First-principles data

At the r²SCAN level, H at the Σ3 (111)[1-10] symmetric tilt grain boundary in fcc Cu (most stable site, one solute atom per 0.66 nm²) shows a distance between the hydrogen solute and its closest copper neighbor of 1.82 Å, a Bader charge on the H solute atom of -0.28 e and a Voronoi cell volume of the H solute of 6.1 Å^3.

At the r²SCAN level, H at the Cu(111)‖3C-SiC(111) coincidence interface, SiC being Si-terminated (most favorable segregation site, 1 solute per 0.72 nm², supercell with 13:9 surface cells, rotation angle 13.9°, in-plane strains in SiC of -1.4% and -1.4%) (remark: an idealized interface, with no sites tried inside the SiC) shows a distance between the hydrogen solute and its closest copper neighbor of 1.64 Å, a distance between the hydrogen solute and its closest silicon neighbor of 2.14 Å, a Bader charge on the H solute atom of -0.28 e and a Voronoi cell volume of the H solute of 8.1 Å^3.